formula & symmetry & system & method & remark & result \\
\hline
zinc-blende GaSb & F-43m & +1% biaxial strain in the (110) plane & PET-MAD-S 1.6 (machine-learned potential) & - & volume 29 Å³/atom \\
AlTi2C MAX phase & P6_3/mmc, no. 194 & +1% biaxial strain in the (0001) plane & CHGNet 0.3.0 (machine-learned potential) & - & volume 14 Å³/atom \\
BeZnSeTe & P3m1 & -1.5% biaxial strain in the (0001) plane, other dimensions held & HSE06+D3(BJ) & - & calculated smallest direct gap 2.506 eV \\
NiAs-type SnPt & P6_3/mmc, no. 194 & at 6 GPa & LDA & - & lowest optical phonon at the zone centre (negative if imaginary) 88.51 cm⁻¹ \\
K4Li4TeS3 & I4mm & - & PET-OMAD-S (machine-learned potential) & - & transverse speed of sound in a polycrystal 2.542 km/s; elastic Debye temperature 294.5 K \\
Pb2BaAs2 & P-3m1, no. 164 & - & GGA-PBE & - & energy of formation -0.4 eV/atom \\
ReTi & Pm-3m, no. 221 & - & GGA-PBEsol & without LO-TO splitting & top optical phonon 278 cm-1 \\
Al2GaP2Sb & P3m1, no. 156 & - & PET-OMat-S (machine-learned potential) & - & shear modulus (Hill average) 36.88 GPa; Young's modulus (Hill average) 93.04 GPa; elastic constant C11 118.5 GPa; elastic constant C12 38.91 GPa; elastic constant C13 33.87 GPa; elastic constant C33 135.2 GPa \\